DFT results

According to DFT-PBEsol, the neutral Ti vacancy (V_Ti) in Ti3Si (space group #63) (Ti-rich growth conditions) has a defect formation enthalpy ΔHf of 2.70 eV. At the r2SCAN+rVV10 level, the neutral Zn vacancy (V_Zn) in AgZn2InTe4 (space group #82) (Zn-rich growth conditions) shows a defect formation enthalpy ΔHf of 2.09 eV.